Computed values

r2SCAN+rVV10 predicts that HfTmLiSe4 in P4122, #91 has a G-modulus of 21 GPa and a modulus of elasticity of 56 GPa. r2SCAN+rVV10 gives Ru3BiO9 in R-3, #148 a G-modulus of 40 GPa and a modulus of elasticity of 103 GPa. DFT-r2SCAN predicts that Sc4Ge3Se in Cmcm has a G-modulus of 57 GPa and a modulus of elasticity of 143 GPa. r2SCAN+D4 predicts that 1T-PdTe2 has a G-modulus of 25 GPa and a modulus of elasticity of 66 GPa. DFT-r2SCAN predicts that Nb12Li9K2RbO24 in P-31m, #162 has a G-modulus of 105 GPa and a modulus of elasticity of 258 GPa. r2SCAN+U gives CoCuO2 delafossite (non-spin-polarized) a G-modulus of 74.4 GPa and a modulus of elasticity of 199 GPa. DFT-r2SCAN gives Ca2Hf3O8 in C2/m a G-modulus of 55 GPa and a modulus of elasticity of 144 GPa. DFT-r2SCAN gives MoIn23Sc8S47Cl in P1, #1 a G-modulus of 30 GPa and a modulus of elasticity of 79 GPa. r2SCAN+rVV10 predicts that ReHg6Mg7Te14 in R3, #146 has a G-modulus of 12 GPa and a modulus of elasticity of 33 GPa. DFT-r2SCAN gives Sc6InSe2S7 in C2/m a G-modulus of 23 GPa and a modulus of elasticity of 54 GPa. DFT-r2SCAN gives InAs3O9 in P21/c a G-modulus of 13 GPa and a modulus of elasticity of 32 GPa. DFT-r2SCAN gives CoScC in P42/mmc, #131 a G-modulus of 74 GPa and a modulus of elasticity of 191 GPa. DFT-r2SCAN predicts that V3TaO10 in P4, #75 has a G-modulus of 45 GPa and a modulus of elasticity of 101 GPa. DFT-r2SCAN predicts that α-MnAs has a G-modulus of 44 GPa and a modulus of elasticity of 110 GPa. r2SCAN+U gives MoCu2O4 in I41/amd, #141 a G-modulus of 8 GPa and a modulus of elasticity of 23 GPa. DFT-r2SCAN gives CuIrNi4NbTe2 in I-4m2, #119 a G-modulus of 44 GPa and a modulus of elasticity of 117 GPa.